Calculated properties

Within HSEsol+SOC, LuPtAl (Pnma) is found to have a density of states N(E) averaged over approximately E$_F$ ± 0.4 eV of 0.354 states/eV per atom.
Cl substituting for S in BaLa2S4 (I-42d) (1 in 16) was studied in HSE06, where its computed largest E$_g$ near the Fermi energy equals 2.988 eV and its computed ε(lowest unoccupied) − ε(highest occupied) equals 0.000 eV.
A neutral native Cd interstitial (Cd$_\text{i}$) in Pb$_4$CdSTe$_4$ (No. 2) (calculated in a cell of 30 atoms) was studied in LDA, where its computed largest E$_g$ near the Fermi energy equals 0.382 eV and its computed ε(lowest unoccupied) − ε(highest occupied) equals 0.000 eV.
Within vdW-DF-C09, an isolated sheet of Hf$_3$Pt$_2$Se$_{10}$ (No. 12) (1L nanosheet) is found to have a directional harmonic mean hole mass ⟨1/m$_h$*⟩⁻¹ of 0.428 mₑ.
Within r2SCAN+SOC, Pd$_2$Au$_2$Ag$_3$(100) surface (No. 12) (t$_{film}$ = 8.8 Å) (remark: doubtful) is found to have a work function φ of 4.48 eV.
Within PBEsol, Y$_2$IrSi$_2$(010) surface (No. 12) (t$_{film}$ = 4.2 Å) is found to have a work function φ of 3.41 eV.
Within PBEsol, MgZnS$_2$(001) surface (No. 62) (t$_{film}$ = 6.9 Å) is found to have an ionization potential (IP) of 6.26 eV.
Au$_8$Ag$_3$Ga$_2$ (No. 65) was studied in PET-OMat-S (machine-learned potential), where its B$_0$ equals 93 GPa.
Ca$_2$TiPt$_3$Si$_4$ (No. 21) was studied in r2SCAN+rVV10, where its density of states N(E) averaged over approximately E$_F$ ± 0.4 eV equals 0.446 states/eV per atom.
A neutral Cu vacancy in LaNi4Cu (P-6m2) (36-atom cell) was studied in PBEsol (remark: doubtful: two programs disagree under PBEsol), where its net μ$_{spin}$ per cell equals 3.416 μ_B.
CsClF$_6$ (No. 166) was studied in SG4, where its mean high-frequency relative permittivity equals 2.390, its long-wavelength refractive index n$_∞$ averaged over polarisation directions equals 1.546 and its linear birefringence (e-ray index minus o-ray index) equals 0.005.
Within HISS, Rh substituting for Sn in Ca2SnO4 (Pbam) (1 in 4) is found to have a computed largest E$_g$ near the Fermi energy of 3.090 eV, a computed ε(lowest unoccupied) − ε(highest occupied) of 3.090 eV, a net μ$_{spin}$ per cell of 1 μ_B and a maximum local spin moment of 0.703 μ_B. As measured, undoped Ca2SnO4 (Pbam) has a band gap of 5.05 eV.